DFT results

Within rev-vdW-DF2, AlI₃ adsorbed on Ti-precovered (17.9 nm⁻²) Al-terminated Al₃Ti(110) (A = 1.4 nm²) (remark: the surface itself rearranges; the program warned about an electronic state; an adsorbate has partly split; it may split as it lands) is found to have a shortest bond from adsorbate I to surface Ti of 2.78 Å and a longest Al-I bond length within the adsorbate of 3.08 Å.